Calculated properties

Q: What does RPBE//rev-vdW-DF2 give for the reaction Al(CH3CH(CH2)CH3)3* → Al(CH3CH(CH2)CH3)2* + CH3CH(CH2)CH3* on Al-terminated RuAl(100) precovered with 1.9 Me-amd per nm² (1.61 nm² cell, Me-amd: N,N'-dimethylacetamidinate) (remark: the barrier may be far too high, as the path may not begin at the reactant's lowest pose; the saddle has no imaginary mode on a rigid slab; any barrier to entering the layer is left out)?
A: The apparent activation energy relative to the gas-phase reactant is 2.13 eV.

Task: estimate the optB88-vdW//rev-vdW-DF2 result for the reaction SiH(CH3)3* → Si(CH3)3* + H* on Ru(0001) precovered with 9.8 O per nm² (1.02 nm² cell) (remark: the same calculation in rev-vdW-DF2 missed its lab check on clean surfaces' barriers; any barrier to entering the layer is left out).
Answer: apparent activation energy relative to the gas-phase reactant -1.09 eV

Q: What does optB88-vdW//rev-vdW-DF2 give for the reaction Sc(N(CH3)2)3* → Sc(CH3NCH2)(N(CH3)2)2* + H* on Al/Sc-terminated Al3Sc(111) precovered with 3.4 N(CH3)2 per nm² (2.03 nm² cell) (remark: the same calculation in rev-vdW-DF2 missed its lab check on clean surfaces' barriers; the surface itself rearranges; the layer rearranges into a higher form than its reference, and a lower one may exist)?
A: The apparent activation energy relative to the gas-phase reactant is -0.67 eV and the coverage-induced shift of the transition-state energy from its clean-surface value, both relative to the gas phase is 1.45 eV.

Q: What does rev-vdW-DF2 give for CH3CH2I* → CH2CH2I* + H* on Mo(110) precovered with 1.7 C6H6/nm² (in-plane cell area 1.75 nm²) (remark: this method missed its lab check on clean surfaces' barriers; any barrier to entering the layer is left out; the saddle is mainly another motion than the bond's breaking; a reactant or product has no intact minimum; further bonds break past the saddle)?
A: The apparent activation energy relative to the gas-phase reactant is -1.30 eV.

Q: What does RPBE//rev-vdW-DF2 give for the reaction Ni(dmap)2* → Ni(CH3N(CH3)CH2C(CH3)O)(dmap)* + H* on Ni/Si-terminated NiSi(111) precovered with 5.2 Cl per nm² (1.54 nm² cell, dmap: 1-dimethylamino-2-propoxide) (remark: the layer rearranges into a higher form than its reference, and a lower one may exist; the search may have missed a lower arrangement of the layer)?
A: The apparent activation energy relative to the gas-phase reactant is 1.85 eV.

Q: What does rev-vdW-DF2 give for the reaction Rh(C2H4)2(Cp)* → Rh(C2H4)2* + (Cp)* on Rh(211) precovered with 7.9 NH per nm² (1.78 nm² cell) (remark: this method missed its lab check on clean surfaces' barriers; any barrier to entering the layer is left out)?
A: The apparent activation energy relative to the gas-phase reactant is 0.09 eV.

Q: What does rev-vdW-DF2 give for the reaction Ti(CH3)2Cp2* → Ti(CH3)2(Cp)* + (Cp)* on Si-terminated C54-TiSi2(111) precovered with 13.2 H per nm² (in-plane cell area 1.82 nm²) (remark: this method missed its lab check on clean surfaces' barriers; the layer has a lower arrangement that the search missed; the surface itself rearranges; counts from the reactant's rearranged layer; the top may be too high, as its layer is in a higher form than the reactant's; the search may have missed a lower arrangement of the layer; may include a further rebuilding of the surface; a lower path may have been missed)?
A: The apparent activation energy relative to the gas-phase reactant is 1.22 eV.

Task: estimate the RPBE//rev-vdW-DF2 result for the reaction Ir(hfac)(CO)2* → Ir(hfac)(CO)* + CO* on Ir(111) precovered with 5.6 CO per nm² (1.61 nm² cell, hfac: hexafluoroacetylacetonate).
Answer: apparent activation energy relative to the gas-phase reactant 2.67 eV and coverage-induced shift of the transition-state energy from its clean-surface value, both relative to the gas phase 2.51 eV

Q: What does rev-vdW-DF2 give for the reaction SiH3N(CH3)2* → N(CH3)2* + SiH3* on Ni-terminated δ-Ni2Si(100) (axes b < a < c) precovered with 2.9 CH2CHCH2 per nm² (1.05 nm² cell) (remark: this method missed its lab check on clean surfaces' barriers; the barrier may be too high, as the path starts above the reactants' lowest state; the layer rearranges into a higher form than its reference, and a lower one may exist)?
A: The apparent activation energy relative to the gas-phase reactant is -0.41 eV and the coverage-induced shift of the transition-state energy from its clean-surface value, both relative to the gas phase is 0.96 eV.

Task: estimate the optB88-vdW//rev-vdW-DF2 result for the reaction C2H2* → 2 CH* on Al-terminated θ-CuAl2(001) precovered with 5.5 N per nm² (in-plane cell area 1.46 nm²) (remark: the same calculation in rev-vdW-DF2 missed its lab check on clean surfaces' barriers; the barrier may be too high, as the path starts above the reactants' lowest state; the surface itself rearranges; the layer rearranges into a higher form than its reference, and a lower one may exist; any barrier to entering the layer is left out).
Answer: apparent activation energy relative to the gas-phase reactant -1.27 eV

Task: estimate the r²SCAN+rVV10//rev-vdW-DF2 result for the reaction Ni(CH2CHCH2)2* → Ni(CH2CHCH2)(CH2CHCH)* + H* on Si-terminated NiSi2(111) precovered with 7.8 Cl per nm² (1.15 nm² cell) (remark: the same calculation in rev-vdW-DF2 missed its lab check on clean surfaces' barriers; the surface itself rearranges; the layer rearranges into a higher form than its reference, and a lower one may exist).
Answer: apparent activation energy relative to the gas-phase reactant 1.61 eV

Task: estimate the RPBE//rev-vdW-DF2 result for the reaction Co(CH2CHCH2)(CO)3* → Co(CH2CHCH2)(CO)2* + CO* on Si-terminated CoSi2(111) precovered with 2.7 N(CH3)2 per nm² (1.49 nm² cell) (remark: the path may rise further; any barrier to entering the layer is left out; only an estimate, as no saddle converged).
Answer: apparent activation energy relative to the gas-phase reactant 1.58 eV

Task: estimate the optB88-vdW//rev-vdW-DF2 result for Cl elimination from adsorbed Nb(CH3)3Cl2 to adsorbed Nb(CH3)3Cl on Si-terminated NbSi2(10-12) already carrying 7.8 Cl/nm² (in-plane cell area 1.53 nm²) (remark: the same calculation in rev-vdW-DF2 missed its lab check on clean surfaces' barriers; the layer has a lower arrangement that the search missed; the surface itself rearranges; the layer rearranges into a higher form than its reference, and a lower one may exist).
Answer: apparent activation energy relative to the gas-phase reactant 2.91 eV

Task: estimate the rev-vdW-DF2 result for the reaction AlH3(N(CH3)3)* → AlH2(N(CH3)3)* + H* on Al-terminated Al3Ti(110) precovered with 15.0 F per nm² (1.4 nm² cell) (remark: this method missed its lab check on clean surfaces' barriers; the layer has a lower arrangement that the search missed; the barrier may be far too high, as the path may not begin at the reactant's lowest pose; the surface itself rearranges; counts from the reactant's rearranged layer; the top may be too high, as its layer is in a higher form than the reactant's; may include a further rebuilding of the surface; any barrier to entering the layer is left out).
Answer: apparent activation energy relative to the gas-phase reactant 0.16 eV

Q: What does RPBE//rev-vdW-DF2 give for SiH2I2(ads) → SiHI2(ads) + H(ads) on Mo3Si(110) (Si termination, Si precoverage 8.9 nm⁻²) (in-plane cell area 1.35 nm²) (remark: DFT didn't follow the whole path)?
A: The apparent activation energy relative to the gas-phase reactant is 0.74 eV.